DFT results

Q: What does TASK give for Li3VS3Se (space group R3m)?
A: The onset energy of strong light absorption (abs. coeff. 10/μm) is 2.704 eV, the reflectance at 589 nm is 14.90 %, the optical constant n at 589 nm is 2.257, the optical constant k at λ = 589 nm is 0.000, the optical constant n at 193 nm is 0.002 and the optical constant k at λ = 193 nm is 0.933.

Task: estimate the mBJ result for Bi substituting for Si in β-cristobalite SiO2 (space group I-42d) (25% Bi).
Answer: total spin moment ms of the cell 1 Bohr magnetons and maximum site-projected spin moment 0.378 Bohr magnetons

Task: estimate the PET-OMat-S (machine-learned potential) result for AgGaPd2 (space group P4/mmm, No. 123).
Answer: minimum optical phonon frequency ω_min at the Γ point (imaginary modes negative) 91.55 cm^-1

Task: estimate the MACE-MPA-0 (machine-learned potential) result for GaLuO3 (space group Cmcm).
Answer: formation energy from the elements -2.86 eV/atom